[rev-vdW-DF2] monoclinic LiSO3F (lithium fluorosulfate) (space group #12): vacuum-level shift from one side of a freestanding layer to the other = 0.00 eV
[r2SCAN+rVV10] monoclinic NbKOI4 (space group #5): vacuum-level shift from one side of a freestanding layer to the other = 0.00 eV, monolayer electron affinity = 5.32 eV
[vdW-DF-cx] trigonal MgAl2H8 (magnesium tetrahydroaluminate) (space group #164): vacuum-level shift from one side of a freestanding layer to the other = 0.00 eV
[r2SCAN+rVV10] tetragonal CaHI (calcium hydride iodide) (space group #129): vacuum-level shift from one side of a freestanding layer to the other = 0.00 eV